We ran transition-state theory on rev-vdW-DF2//r2SCAN+rVV10 on the reaction NH2* + iPrOH → OiPr* + NH3 (iPrOH = isopropanol) on amorphous Si3N4 with 4.3 NH2 and 4.3 NH per nm² (1.16 nm² cell, gas at 10 Pa) (remark: this method missed its lab check on sticking probabilities; its edge-sharing tetrahedra may be unusually reactive; one patch of a glass that a learned potential made; the slab has a lower form; with estimated vibrations) and found that its log10(r$_{net}$ / s⁻¹) per site at 150 °C, competing reactions neglected is -8.5, its log10(r$_{net}$ / s⁻¹) per site at 250 °C, competing reactions neglected is -7.1, its log10(r$_{net}$ / s⁻¹) per site at 350 °C, competing reactions neglected is -6.1 and its log10(r$_{net}$ / s⁻¹) per site at 450 °C, competing reactions neglected is -5.3. When inward diffusion of H at the Rh(111) surface (the most weakly bound atom of an adsorbed layer of 14.2 H atoms/nm² (8 per cell), with the others left on the surface, from its most stable site up to 2.15 Å deep to that 2.15 to 4.3 Å deep) is calculated with RPBE on rescaled rev-vdW-DF2 geometries (remark: not checked against measurements), the overall activation barrier E$_a$ (not ZPE-corrected) is 0.47 eV. When tricarbonyl(1,3-cyclohexadiene)ruthenium adsorbed on a full inhibitor layer of acetic acid (bound by AcOH + OH* → C2H3O2* + H2O; 3.4 per nm²), less one molecule per cell, on amorphous SiO$_2$ surface bearing 4.1 OH groups per nm² (1.45 nm² of surface per supercell) is calculated with optB88-vdW//r2SCAN+rVV10 (remark: not checked against measurements; one patch of a glass that a learned potential made; the slab has a lower form), the energy of molecular adsorption, with negative values meaning bound is -0.87 eV. We ran PBEsol on HSE06 geometries on a nitrogen atom occupying an oxygen lattice site ($\mathrm{N_{O}}$) in sapphire (aluminum oxide) (charge +2, spin 1/2, about C1 symmetry, nucleus: N with 1 O at 1.44 Å and 3 Al at 1.96 to 2.11 Å, part of the defect and with the most spin) and found that its isotropic ¹⁴N hfcc is 21.2 MHz, its axial part b of the ¹⁴N hyperfine interaction (A∥ = a$_{iso}$ + 2b) is 33.7 MHz, its ¹⁴N NQCC is -6.98 MHz and its Voronoi spin population of the atom is 0.628 electrons.